{"formula": "H-terminated Ge(100)-(2×1) with one H per dimer atom", "case": "reaction Ge-H* + Ti(NMe2)4 → Ge-Ti(NMe2)3* + HNMe2 (ligand exchange on a hydrogen-ended surface), lateral cell area of 1.28 nm²", "xc": "transition-state theory on rev-vdW-DF2//r2SCAN+rVV10", "remark": "not checked against measurements; a lower path may exist", "log10 of the rate coefficient in s⁻¹ for crossing the barrier out of the adsorbed state at 100 °C": 9.8, "log10 of the rate coefficient in s⁻¹ for crossing the barrier out of the adsorbed state at 200 °C": 10.4, "log10 of the rate coefficient in s⁻¹ for crossing the barrier out of the adsorbed state at 300 °C": 10.9, "log10 of the rate coefficient in s⁻¹ for crossing the barrier out of the adsorbed state at 400 °C": 11.2}
{"formula": "HfO2", "sg": "Pca21", "case": "La on Hf's site, net spin 2 μB at charge +1 and 1 μB at charge 0, in a metastable form at charge 0", "xc": "r²SCAN", "remark": "the same atoms are lower as another defect; from an extrapolated curve; such barriers missed their lab check, and real ones can be far lower", "classical barrier for hole capture at charge state 0 (configuration-coordinate diagram) [eV]": 0.17, "Marcus barrier for hole capture in charge state 0 [eV]": 0.17}
{"formula": "amorphous In-Ga-Zn oxide (In:Ga:Zn = 2:1:2)", "case": "O atom (bonded to 3 In and 1 Zn; 3.40 Å from the defect) at interstitial H (charge -1; as a hydroxyl; nearest metals In at 2.6 Å, Zn at 2.6 Å, Zn at 2.6 Å, In at 2.7 Å and In at 2.8 Å)", "xc": "LAK on r2SCAN geometries", "remark": "such values missed their lab check; a learned potential made the glass; it may ionize in a larger cell; metals trap two of the electrons, and in HSE06 such forms are almost never as stable as charge +1", "C_Q (e²qQ/h) of ¹⁷O [MHz]": -3.32}
{"formula": "gas-phase reaction HfCl(OMe)3 → Hf(OMe)3 + Cl", "xc": "a collision-limit estimate on CCSD(T)//PBE0-D3(BJ)", "remark": "not checked against measurements", "log10 of an upper bound on the high-pressure rate constant in s⁻¹ at 200 °C": -39.2, "log10 of an upper bound on the high-pressure rate constant in s⁻¹ at 300 °C": -29.2, "log10 of an upper bound on the high-pressure rate constant in s⁻¹ at 400 °C": -22.2}